First-principles data

[PBEsol] Ru at the Σ3 (111)[1-10] symmetric tilt grain boundary of bcc Mo, one solute atom per 0.69 nm² (remark: the same calculation in r2SCAN missed its lab check): lowest segregation energy, referenced to a substitutional site in bulk Mo (negative values favour segregation) = -1.12 eV